Calculations on substitutional Hg on the Ag site (Hg_Ag) in monoclinic AgMnBr3 [C2/m] (16.7% Hg) with PBEsol+DMFT yield a largest lasting magnetic moment of any d shell in the paramagnetic regime of 4.857 Bohr magnetons and a largest instantaneous d-electron local moment of 4.871 Bohr magnetons.